DFT results

Q: What does RPBE on r2SCAN geometries give for Pt diffusing by the vacancy mechanism in titanium trialuminide in I4/mmm, tetragonal (occupying the Al lattice site, associated with a missing Al atom) (remark: the same calculation in r2SCAN missed its lab check; an upper bound)?
A: The extrinsic diffusion activation energy (fixed vacancy concentration) is 1.05 eV.